bare (110) face of RuAl, surface Ru atom (bonded to 6 Al and 4 Ru, and to N of the adsorbate; 0.2 Å above the adsorbate-free surface's top heavy atom) beside reacted SiH(NMe2)3 (split into C6H18N3Si (on Ru) and H (on Ru)), surface concentration Γ = 1.00 nm⁻² by RPBE ΔSCF on r²SCAN+rVV10 geometries (remark: its lab check passed, but had no case like this; other products may be lower) -> Ru 3d5/2 binding energy shift relative to the substrate peak 0.22 eV